We ran r2SCAN on Ga2 Ti1 Zn3 (P4/mmm, no. 123) and found that its G is 65 GPa and its Young modulus is 163 GPa.
We ran r2SCAN on BaBeAsH (P3m1) and found that its net magnetic moment μ is 0.0 μB/atom.
We ran r2SCAN+U on Sr3Pb3Fe2O12 (R3) and found that its formation energy is -1.9 eV/atom.
When Cl4 Mn1 Ti1 (P2/m, no. 10) is calculated with r2SCAN+U+rVV10 fit to orders, Monte Carlo, the Néel temperature from energy mapping is 28 K.
We ran r2SCAN on Al2 Ge1 Ni1 O6 (R3, no. 146) (remark: the magnetic order is undecided) and found that its maximum local moment m_max is 1.64 μB, its magnetic polarization J is 0.00 T and its magnetic energy difference ΔE = E_other − EFM (lowest-energy other order) is 0.0 meV per magnetic atom.
We ran HSEsol on Ag1 Be1 P5 Si3 (P1, no. 1) and found that its formation energy is -0.3 eV/atom.
We ran PBEsol on LuRhGe (Pnma) and found that its mass per unit volume is 11.14 g/cc and its D(EF) is 0.37 per eV per atom.
When RhAsSe (P213) is calculated with r2SCAN, the net magnetic moment μ is 0.0 μB/atom.